Simulation summary

| crystal | space group | system | functional | remark | result |
|---|---|---|---|---|---|
| 3C-GaP | - | nitrogen-sulfur pair (N_P–S_P), charge 0, spin 1/2, about Cs symmetry, nucleus: Ga with 1 N at 2.03 Å and 3 P at 2.39 to 2.42 Å, 3.28 Å from the atom with the most spin, mean of 2 alike | DD-PBE0 on HSE06 geometries | this charge is never the stable one | net spin within the atom's Voronoi cell 0.036 electrons |
| zinc-blende InP | F-43m | magnesium-phosphorus pair (Mg_In–P_In), charge +1, Cs symmetry, local vibrational mode: the 10th highest of 12 found about its light atoms, in a phonon gap | DFT (r2SCAN) | its lab check passed, but had no case like this; further local modes may be missing | change in harmonic vibrational wavenumber when magnesium-26 replaces magnesium-24 in the defect center -2.2 1/cm |